{"formula": "Ta2CrFe", "sg": "Fm-3m", "xc": "HSE06", "density of states within about 0.2 eV of the Fermi level [states/eV per atom]": 0.201, "mean Fermi velocity [10⁵ m/s]": 5.182}
{"formula": "AuSnAs", "sg": "P3m1", "xc": "r²SCAN", "density of states within about 0.2 eV of the Fermi level [states/eV per atom]": 0.460}
{"formula": "cubic MnFePtAl", "sg": "No. 216", "xc": "HSE06", "remark": "doubtful: the run may have ended in a false, metastable or unconverged electronic or spin state", "density of states within about 0.2 eV of the Fermi level [states/eV per atom]": 1.019, "spin polarisation near the Fermi level [%]": -74.62, "largest spin moment on one atom [μB]": 4.080}
{"formula": "tetragonal CaPt2BP", "sg": "No. 107", "case": "keeping the CaCo2BP lattice", "xc": "HSE06", "density of states within about 0.2 eV of the Fermi level [states/eV per atom]": 0.237}
{"formula": "cubic MoFeCoPb", "sg": "No. 216", "case": "keeping the CrFeCoPb lattice", "xc": "r²SCAN+rVV10", "density of states within about 0.2 eV of the Fermi level [states/eV per atom]": 0.765, "mean Fermi velocity [10⁵ m/s]": 2.181, "spin polarisation near the Fermi level [%]": 85.29, "largest spin moment on one atom [μB]": 1.540}
{"formula": "hexagonal Sc3NiGa3Ge2", "sg": "No. 189", "xc": "LAK", "remark": "doubtful: the cell isn't fully relaxed", "density of states within about 0.2 eV of the Fermi level [states/eV per atom]": 0.493}
{"formula": "trigonal TiCuAl3", "sg": "No. 156", "xc": "PBEsol", "density of states within about 0.2 eV of the Fermi level [states/eV per atom]": 0.605, "shear modulus (Hill average) [GPa]": 49.70, "Young's modulus (Hill average) [GPa]": 128.2, "elastic constant C11 [GPa]": 164.2, "elastic constant C12 [GPa]": 78.07, "elastic constant C13 [GPa]": 57.68}
{"formula": "cubic CdRhNiHg", "sg": "No. 216", "case": "keeping the CdRhNiIn lattice", "xc": "r²SCAN", "density of states within about 0.2 eV of the Fermi level [states/eV per atom]": 0.291, "mean Fermi velocity [10⁵ m/s]": 6.122, "largest spin moment on one atom [μB]": 0.000}